DFT results

[r2SCAN on HSE06 geometries] GaN, Mn substitutional on Ga, charge +1, spin 3/2, about Cs symmetry, nucleus: Ga with 4 N at 1.93 to 2.02 Å, 3.18 Å from the atom with the most spin: C_Q(⁶⁹Ga) = 21.5 MHz, ∫(ρ↑ − ρ↓) dV over the atom's Voronoi cell = 0.007 electrons